crystal & symmetry & method & density ρ [g cm⁻³] & E$_{hull}$ (compound itself excluded from the hull) [meV per atom] \\
\hline
Cu$_{23}$ZnAs$_{7}$PoS$_{32}$ & Cm & r2SCANh & 4.62 & 21 \\